Calculated properties

GeS, sheet, on the lattice of GeSe by HSE06@PBE -> electron affinity 3.29 eV
Mn3Co2Ni [P4/mmm], +1.6% biaxial strain in the (001) plane by PBE -> theoretical band gap 0.00 eV
MnRh3B2C2 [#187], -1.2% uniaxial strain parallel to [0001] by PW91 -> density of states within about 0.2 eV of the Fermi level 0.291 states/eV per atom
hafnium zirconate [#115], +2% uniaxial strain parallel to [110] by PBE -> mean transverse strain -0.366 %